Computed values

Crystal & Case & Functional & Remark & Result \\
\hline
Cu(cyclo[CCHCHCHCH]) adsorbed on Al/Cu-terminated θ-CuAl2(101) & - & rev-vdW-DF2 & this method missed its lab check & formation energy (against Cu(s), CH4(g) and H2(g)) 5.88 eV \\
interstitial H near the Ge(001)/Al$_{2}$O$_{3}$ interface & 0.3 Å into the Ge from interface 2, the lower (001) face of Ge against Al2O3, bonded to 1 O at charge +1, bonded to 1 O at charge -1, Fermi level at the VBM of Ge, against H2 molecules & HSE06 & one site in one model; not checked against measurements & formation energy (charge +1) -0.59 eV \\